DFT results

Co3Sn4 (space group R-3m)
functional: r2SCAN+rVV10
density of states within about 0.2 eV of the Fermi level: 0.749 states/eV per atom

V2Se3 (space group C2/m), 2D sheet, 2 monolayers
functional: rev-vdW-DF2
remark: doubtful: the average over energy may be far from the value at the Fermi level itself, and can even change the other way
density of states within about 0.2 eV of the Fermi level: 0.432 states/eV per atom

(100) Ir3Co surface (space group Imm2), 4.0 Å thin film
functional: hybrid DFT (HSE06)
density of states within about 0.2 eV of the Fermi level: 0.463 states/eV per atom
spin polarisation near the Fermi level: 10.55 %
largest spin moment on one atom: 2.420 μB

(110) Zr4AuAg surface (space group P4/mmm), 4.6 Å thin film
functional: DFT-PBEsol
density of states within about 0.2 eV of the Fermi level: 1.375 states/eV per atom

La5InSe4 (space group I4/m)
functional: hybrid DFT (HSE06)
density of states within about 0.2 eV of the Fermi level: 0.358 states/eV per atom

Sc6PAs5 (space group C2/m), (010) surface, 11.4 Å film
functional: SG4
density of states within about 0.2 eV of the Fermi level: 0.251 states/eV per atom

(110) Ba2Sr8Mg surface (space group C2/m), 12.1 Å thin film
functional: DFT-PBEsol
density of states within about 0.2 eV of the Fermi level: 1.552 states/eV per atom

ScZnIn2 (space group Cmcm), (001) surface, 7.4 Å film
functional: DFT-PBEsol
remark: doubtful
density of states within about 0.2 eV of the Fermi level: 0.679 states/eV per atom

(110) Sc2HfIr3 surface (space group P4/mmm), 4.4 Å thin film
functional: vdW-DF3-opt2
remark: doubtful
density of states within about 0.2 eV of the Fermi level: 0.615 states/eV per atom

BaAg2BiAs (space group P4/nmm)
functional: DFT-PBEsol
remark: doubtful
density of states within about 0.2 eV of the Fermi level: 0.321 states/eV per atom

(010) Sr3Au4Al2 surface (space group C2/m), 6.9 Å thin film
functional: hybrid DFT (HSE06)
density of states within about 0.2 eV of the Fermi level: 0.414 states/eV per atom

(101) Ti4WGe3 surface (space group I4/mcm), 11.3 Å thin film
functional: r2SCAN+SOC
density of states within about 0.2 eV of the Fermi level: 0.799 states/eV per atom

(110) V2TaNb2C5 surface (space group C2/m), 11.6 Å thin film
functional: DFT (r2SCAN)
density of states within about 0.2 eV of the Fermi level: 0.406 states/eV per atom

TiV5 (space group C2/m)
functional: DFT-PBEsol
density of states within about 0.2 eV of the Fermi level: 1.730 states/eV per atom

(311) Cu3Au-type VPt3 surface, 5.8 Å thin film
functional: hybrid DFT (HSE06)
density of states within about 0.2 eV of the Fermi level: 0.452 states/eV per atom
spin polarisation near the Fermi level: 16.67 %
largest spin moment on one atom: 1.899 μB

Ti6O (space group Cmmm), (100) surface, 8.8 Å film
functional: vdW-DF-cx
density of states within about 0.2 eV of the Fermi level: 1.330 states/eV per atom